DFT results

According to PET-OMat-S (machine-learned potential), Ga4Fe4Y3(001) surface in I-43m (10.9 Å thick) has a γ_surf of 1.4 J m-2.

At the v2-sregTM level, AgPt3(11-20) surface in R-3m (5.5 Å thick) shows a work function of 5.1 eV.

According to r2SCAN meta-GGA, TiScSi in P4/nmm has a lattice parameter a of 3.892 angstrom and a lattice parameter c of 7.207 angstrom.

At the r2SCAN+D3(BJ) level, TiZr2Se6 in P-31m shows an enthalpy of formation of -1.5 eV atom⁻¹.

At the AM05 level, Co-site Zn (ZnCo) in Al9Co2Sr in P6/mmm (on 1 of 4 sublattice sites) shows a DOS within ~0.4 eV of EF of 0.302 states/eV per atom.

At the DFT (PBEsol) level, Co5NiAl6 in P2/m shows a V/N of 11 Å^3/atom.

At the PET-OMAD-S (machine-learned potential) level, the (110) surface plane of gallium monoxide (GaO) in Imm2 (5.8 Å thick) shows a γ_surf of 1.8 J m-2.

According to r2SCAN meta-GGA, ordered MgS0.6Te0.4 in Immm (remark: doubtful) has an average electron effective mass of 0.29 m₀.